crystal  case  functional  remark  F 1s binding energy (referenced to the vacuum level of the adsorbate-free surface, calibrated to one measured line) [eV]
clean m-HfO<sub>2</sub>(-111)  F atom (bonded to Si, and to Hf of the surface; F-Si 1.80 Å, F-surface Hf 2.19 Å) of intact adsorbed SiF4, adsorbed at a surface density of 0.76 × 10¹⁴ per cm²  HSE06 ΔSCF on r2SCAN+rVV10 geometries  its lab check passed, but had no case like this; at best metastable, as a reacted form is lower  690.76